{"formula": "MnFeCoNi5", "sg": "Pmm2", "case": "+0.5% biaxial strain in the (001) plane", "xc": "PBEsol", "net magnetization [Bohr magnetons per atom]": 1.3}
{"formula": "LaZrCoAu", "sg": "Amm2", "xc": "PW91", "calculated E_gap [eV]": 0.0}